Calculated properties

AuInS$_{3}$ in Cc, No. 9 (+0.75% equibiaxial strain in (001)) was studied in DFT (PBEsol), where its maximum distance from S to its first-shell neighbors equals 2.640 Å and its strain along the (001) plane normal equals -0.237 %.
HgPNI$_{2}$ in Amm2, No. 38 (at p = 3 GPa) was studied in rev-vdW-DF2, where its hole conductivity effective mass (directional harmonic mean) equals 0.716 mₑ.
Within PBE+D3(BJ), Nb$_{2}$W$_{2}$S$_{3}$Se$_{5}$ in Pm, No. 6 is found to have a volume of 19.5 A^3/atom.
AuSc$_{3}$N in Pm$\bar{3}$m, No. 221 was studied in revTPSS (remark: doubtful: it includes the strain energy of another functional's geometry), where its heat of formation equals -1.13 eV atom⁻¹.
Within DFT (PBE), WC-type NbN in P-6m2 (remark: without LO-TO splitting) is found to have a highest-frequency Γ mode without LO–TO splitting of 514 1/cm.
FeMn$_{3}$La$_{4}$Si$_{4}$ in Pmm2, No. 25 was studied in DFT (PBEsol), where its heat of formation equals -0.54 eV atom⁻¹.
LaSi2TaO8 in I-4m2 was studied in HSE06@PBE, where its calculated lowest direct bandgap equals 5.032 eV.
Within DFT (PBEsol), MoNbN$_{2}$ in P$\bar{3}$m1, No. 164 is found to have an average DOS within approximately ±0.2 eV of the Fermi level of 0.382 states/eV per atom and an average band velocity magnitude at E$_{F}$ of 6.198 10⁵ m/s.
VMn$_{3}$RbO$_{9}$ in P$\bar{6}$c2, No. 188 was studied in PBE+U, where its net spin moment equals 0.64 μB/atom.
Within rev-vdW-DF2, MoVTe$_{4}$ in P$\bar{6}$m2, No. 187 is found to have a crystal density of 7.224 g/cm3, an average distance from each atom to its closest neighbor of 2.716 Å, a cell parameter a of 3.559 Å, a unit-cell parameter c of 13.78 Å and a mean distance d$_{avg}$ of the 6 nearest atoms from the V site of 2.698 Å.
BaBF$_{4}$I in F$\bar{4}$3m, No. 216 was studied in DFT (PBE) (remark: doubtful: the cell is unstable against strain in DFT), where its C$_{11}$ equals 11.20 GPa, its C$_{12}$ equals 28.64 GPa and its C$_{44}$ equals -46.26 GPa.
Within SevenNet-l3i5+D3(BJ) (machine-learned potential), Zn4SnGeSi2N8 in P1 (-2% uniaxial strain along [100]) is found to have a total energy per atom referenced to zero strain of 4.075 meV atom⁻¹ and a uniaxial tensile stress (negative in compression) of -5.648 GPa.